Computed values

DFT-r2SCAN run on Au2Ag3Cu2 (Cmmm), (110) surface, 12.0 Å film finished: mean distance to the nearest neighbour = 2.616 Å, distance between the film's outermost nuclei = 11.17 Å, shortest distance between two atoms = 2.418 Å
PBEsol+DMFT run on VCrFe(100) (P4/nmm, tetragonal), 5.7 Å thick finished: largest lasting moment of a d shell in the paramagnet = 2.773 μB, largest instantaneous moment of a d shell = 3.297 μB